Simulation summary

When the (001) face of S$_8$Sc$_5$Zr$_2$ (No. 139) is calculated with r2SCAN+rVV10, the surface energy is 0.83 J/m².

When Cl$_9$Mn$_5$Te (No. 14) is calculated with a study of an altermagnet's splitting in HSE06 (with r2SCAN+rVV10's k-mesh correction) (remark: from a coarse k-mesh), the mean altermagnetic splitting in HSE06 is 0.083 eV.

When Co$_3$S$_5$Ti (No. 12) is calculated with r2SCAN+rVV10, the energy of formation is -0.83 eV per atom.

When NiO$_5$RhSc (No. 55) is calculated with r2SCAN+U, the energy of formation is -1.83 eV per atom.

When LiMnPtSn (No. 216) is calculated with r²SCAN, the net moment is 1.03 μB per atom.

When MnSn$_3$ (No. 2) is calculated with r²SCAN (remark: the magnetic order is undecided), the largest atomic moment is 3.76 μB, the magnetisation is 0.00 T, the size of the spin polarisation at Fermi level is 0.00 % and the lead of parallel spins over the best other order is -2 meV per magnetic atom.

We ran r2SCAN+rVV10 on As$_2$Ge$_3$Se$_3$ (No. 1) and found that its net moment is 0.00 μB per atom.

We ran r2SCAN+U on FeGdMnO$_6$Sr (No. 4) and found that its volume is 11.3 Å³ per atom.

When C$_2$O$_4$Ti$_9$ (No. 165) is calculated with r2SCAN+DMFT at 600 K with a fixed double counting, the magnetic ions' share of the states at the poorer edge of the gap by DMFT, taken as 0 if there is no gap or a wide band sets it is 0.00 %.

We ran r²SCAN on O$_5$RuSr (No. 181) (remark: the magnetic order is undecided) and found that its largest atomic moment is 0.80 μB, its magnetisation is 0.03 T and its lead of parallel spins over the best other order is -9 meV per magnetic atom.

When FeB4N4 (R-3m) is calculated with r²SCAN, the energy of formation is -1.02 eV per atom.

When P$_3$Re$_2$RuZn$_2$ (No. 6) is calculated with r2SCAN+rVV10, the volume is 14.3 Å³ per atom.

When N$_5$Ta$_2$V (No. 11) is calculated with r²SCAN, the net moment is 0.00 μB per atom.

We ran r²SCAN on Co$_2$CuInMnSi (No. 129) and found that its volume is 13.5 Å³ per atom.

We ran r2SCAN+U on BaF$_7$LaMn (No. 7) (remark: the magnetic order is undecided) and found that its net moment is 0.50 μB per atom.

We ran r²SCAN on Ge$_2$O$_6$Tc (No. 14) and found that its largest atomic moment is 1.34 μB, its magnetisation is 0.00 T and its lead of parallel spins over the best other order is -170 meV per magnetic atom.

We ran r2SCAN+rVV10 on N$_2$TeZr$_2$ (No. 194) and found that its net moment is 0.00 μB per atom.

We ran r²SCAN on Ag$_3$Ni$_2$O$_6$ (No. 12) and found that its largest atomic moment is 0.14 μB, its magnetisation is 0.09 T, its size of the spin polarisation at Fermi level is 92 % and its lead of parallel spins over the best other order is 12 meV per magnetic atom.

We ran r²SCAN on the (2-1-11) surface of CaMg5Zn3P6 (P31m) and found that its surface energy is 0.60 J/m².

When Ir$_3$P$_2$Sc$_3$Si (No. 189) is calculated with revTPSS, the net moment is 0.00 μB per atom.

When C$_2$HfZr$_3$ (No. 160) is calculated with r²SCAN, the energy of formation is -0.72 eV per atom.

When Cs$_3$InMgSn$_3$ (No. 62) is calculated with r²SCAN, the energy of formation is -0.32 eV per atom.

We ran rev-vdW-DF2 on LiTiSCl3 (P-31m) and found that its volume is 20.3 Å³ per atom.

When FePd$_2$ (No. 62) is calculated with PBEsol, the volume is 13.8 Å³ per atom.